Calculated properties

* zirconium carbosulfide MAX phase (space group P6$_{3}$/mmc, hexagonal), neutral V$_{S}$, 32-atom supercell, elemental reference states: MACE-MPA-0 (machine-learned potential) defect formation energy 4.03 eV
* TiNiGe (space group Pnma, orthorhombic), neutral V$_{Ni}$, 24-atom supercell, elemental reference states: vdW-DF2 (remark: doubtful: it includes the strain energy of another functional's geometry) defect formation energy 0.52 eV
* In$_{5}$P$_{3}$AsSb (space group Cm, monoclinic), neutral In$_{i}$, 30-atom supercell, elemental reference states: PBEsol+D3(BJ) (remark: doubtful: it includes the strain energy of another functional's geometry) defect formation energy 1.37 eV
* cubic Laves phase CaAl$_{2}$, neutral O$_{i}$, Al-rich limit, 24-atom supercell: SevenNet-l3i5 (machine-learned potential) defect formation energy -3.67 eV